DFT results

When Gd-substituted wurtzite GaN (25% cation-site substitution) (stress-free, one quasi-random Ga36Gd12N48 cell) is calculated with DFT-HSE06 (remark: not checked against measurements), the static dielectric tensor component ε_11 = ε_22 at constant strain (3 ∥ c) is 11.00 and the ε_33^S (static) is 13.43.
We ran DFT-r2SCAN on La-substituted wurtzite GaN (16.7% cation-site substitution) ((0001) film at +2% biaxial strain, one quasi-random Ga40La8N48 cell) (remark: not checked against measurements) and found that its static dielectric tensor component ε_11 = ε_22 at constant strain (3 ∥ c) is 13.53 and its ε_33^S (static) is 14.87.
We ran DFT (LDA) on Sr-substituted wurtzite ZnO (25% cation-site substitution) (stress-free, one quasi-random Zn36Sr12O48 cell) (remark: not checked against measurements) and found that its static dielectric tensor component ε_11 = ε_22 at constant strain (3 ∥ c) is 9.88 and its ε_33^S (static) is 11.22.
We ran DFT-PBEsol on Ca/Si co-substituted wurtzite AlN with cation-site fractions of 16.7% Ca and 16.7% Si ((0001) film at -3% biaxial strain, one quasi-random Al32Ca8Si8N48 cell) (remark: not checked against measurements) and found that its static dielectric tensor component ε_11 = ε_22 at constant strain (3 ∥ c) is 9.28 and its ε_33^S (static) is 11.34.